Calculated properties

At the DFT (PBEsol) level, Si$_{5}$GeC$_{6}$ (P31m) shows a highest zone-centre vibration of the computed cell of 842.3 cm⁻¹ and an energy of mixing from SiC and GeC in the P63mc structure of 1.961 meV/atom. According to MACE-MPA-0 (machine-learned potential), Ti$_{4}$CaSrBa$_{2}$O$_{12}$ (I4/mmm) has a highest zone-centre vibration of the computed cell of 789.1 cm⁻¹. According to DFT (PBE), GaAlSb$_{2}$ (P$\bar{4}$m2) has a highest zone-centre vibration of the computed cell of 316.2 cm⁻¹ and an energy of mixing from GaSb and AlSb in the F-43m structure of 3.686 meV/atom. According to PET-OMat-S (machine-learned potential), Zn$_{2}$Li$_{2}$AsP (P$\bar{4}$m2) has a highest zone-centre vibration of the computed cell of 377.9 cm⁻¹ and an energy of mixing from LiZnP and LiZnAs in the F-43m structure of 5.002 meV/atom. According to DFT (PBEsol), Bi$_{8}$NaKO$_{12}$I$_{2}$ (Immm) has a highest zone-centre vibration of the computed cell of 660.7 cm⁻¹. According to RPBE+D3, In4Sb3As (P-43m) (remark: doubtful) has a highest zone-centre vibration of the computed cell of 181.4 cm⁻¹. According to DFT (PBEsol), Sn5PbS4Se2 (Amm2) has a highest zone-centre vibration of the computed cell of 192.8 cm⁻¹. According to DFT (PBEsol), HfCd$_{2}$SiO$_{6}$ (Cm) has a highest zone-centre vibration of the computed cell of 813.9 cm⁻¹.